formula  functional  remark  result
amorphous Zn57Mg20Ga14Al9 oxide  r2SCAN+rVV10  a learned potential made the glass  harmonic heat capacity (100 K) 0.242 J/(g K); harmonic heat capacity (150 K) 0.357 J/(g K); harmonic heat capacity (200 K) 0.447 J/(g K); harmonic heat capacity (250 K) 0.513 J/(g K); harmonic heat capacity (300 K) 0.561 J/(g K); harmonic heat capacity (400 K) 0.623 J/(g K)
an amorphous solid of 25.0% Ag, 25.0% Sb, 50.0% Te by atoms  r2SCAN+rVV10  a learned potential made the glass  harmonic heat capacity (100 K) 0.176 J/(g K); harmonic heat capacity (150 K) 0.191 J/(g K); harmonic heat capacity (200 K) 0.197 J/(g K); harmonic heat capacity (250 K) 0.200 J/(g K); harmonic heat capacity (300 K) 0.202 J/(g K); harmonic heat capacity (400 K) 0.203 J/(g K)
Hf0.39Zr0.36La0.25O1.875 glass  r2SCAN+rVV10  a learned potential made the glass  harmonic heat capacity (500 K) 0.389 J/(g K); harmonic heat capacity (600 K) 0.400 J/(g K)
Hf0.89Zr0.11Ox glass  r2SCAN+rVV10  a learned potential made the glass  harmonic heat capacity (100 K) 0.118 J/(g K); harmonic heat capacity (150 K) 0.177 J/(g K); harmonic heat capacity (200 K) 0.223 J/(g K); harmonic heat capacity (250 K) 0.257 J/(g K); harmonic heat capacity (300 K) 0.282 J/(g K); harmonic heat capacity (400 K) 0.315 J/(g K)
amorphous Ti64Hf14Nb13Si9 oxide  r2SCAN+rVV10  a learned potential made the glass  harmonic heat capacity (100 K) 0.197 J/(g K); harmonic heat capacity (150 K) 0.314 J/(g K); harmonic heat capacity (200 K) 0.408 J/(g K); harmonic heat capacity (250 K) 0.479 J/(g K); harmonic heat capacity (300 K) 0.532 J/(g K); harmonic heat capacity (400 K) 0.603 J/(g K)
SiZrOxNy glass (Si:Zr = 95:5, O:N = 5:95)  r2SCAN+rVV10  a learned potential made the glass  harmonic heat capacity (100 K) 0.155 J/(g K); harmonic heat capacity (150 K) 0.296 J/(g K); harmonic heat capacity (200 K) 0.430 J/(g K); harmonic heat capacity (250 K) 0.548 J/(g K); harmonic heat capacity (300 K) 0.649 J/(g K); harmonic heat capacity (400 K) 0.800 J/(g K)
Sn0.68In0.16Zn0.16O1.76 glass  r2SCAN+rVV10  a learned potential made the glass  harmonic heat capacity (500 K) 0.448 J/(g K); harmonic heat capacity (600 K) 0.462 J/(g K)
amorphous Sn40Zn29Al18Ga13 oxide  r2SCAN+rVV10  a learned potential made the glass  harmonic heat capacity (500 K) 0.536 J/(g K); harmonic heat capacity (600 K) 0.555 J/(g K)
amorphous Co82C7B6P5  r²SCAN  a learned potential made the glass  harmonic heat capacity (500 K) 0.463 J/(g K); harmonic heat capacity (600 K) 0.470 J/(g K)
Si0.6Ca0.3Al0.1O1.65 glass  r2SCAN+rVV10  a learned potential made the glass  harmonic heat capacity (100 K) 0.281 J/(g K); harmonic heat capacity (150 K) 0.434 J/(g K); harmonic heat capacity (200 K) 0.557 J/(g K); harmonic heat capacity (250 K) 0.656 J/(g K); harmonic heat capacity (300 K) 0.737 J/(g K); harmonic heat capacity (400 K) 0.855 J/(g K)
Ta0.78Nb0.12Hf0.1O2.45 glass  r2SCAN+rVV10  a learned potential made the glass  harmonic heat capacity (500 K) 0.362 J/(g K); harmonic heat capacity (600 K) 0.375 J/(g K)
Si-H-N glass (28 at.% H and 27 at.% N, balance Si, 1.981 g/cc)  r2SCAN+rVV10  a learned potential made the glass  harmonic heat capacity (500 K) 1.10 J/(g K); harmonic heat capacity (600 K) 1.17 J/(g K)
Ge0.22Sb0.22Te0.22Se0.34 glass  r2SCAN+rVV10  a learned potential made the glass  harmonic heat capacity (500 K) 0.252 J/(g K); harmonic heat capacity (600 K) 0.253 J/(g K)
amorphous Al61Zr25Ti14 oxide  r2SCAN+rVV10  a learned potential made the glass  harmonic heat capacity (500 K) 0.787 J/(g K); harmonic heat capacity (600 K) 0.823 J/(g K)
Ge0.13Te0.22Se0.65 glass  r2SCAN+rVV10  a learned potential made the glass  harmonic heat capacity (500 K) 0.276 J/(g K); harmonic heat capacity (600 K) 0.277 J/(g K)
Si0.42S0.58 glass  r2SCAN+rVV10  a learned potential made the glass  harmonic heat capacity (500 K) 0.757 J/(g K); harmonic heat capacity (600 K) 0.775 J/(g K)